HISS run on low-density amorphous InGaZnO4 (mass density 4.75 g/cm³) containing an H_i defect, 168-atom supercell, sample 4 (remark: a learned potential made the glass; the activation energy is too high, to judge by measurements) finished: minimax barrier for long-range diffusion starting at the lowest-energy site, charge state +1 = 1.69 eV